Calculated properties

Pd_Ta substitutional defect in amorphous Ta50N32O18, mean value over the sites sampled / PBEsol on r2SCAN geometries (remark: not checked against measurements; a learned potential made the glass; some hops end in hardly any well; sites were chosen for an easy hop of the host's atom) / Em into a neighbouring V_Ta 1.83 eV
P on Ta's site in amorphous Ta50Si20N30, mean over sites / PBEsol on r2SCAN geometries (remark: not checked against measurements; a learned potential made the glass; some hops don't start from their lowest state; sites were chosen for an easy hop of the host's atom) / Em into a neighbouring V_Ta 0.32 eV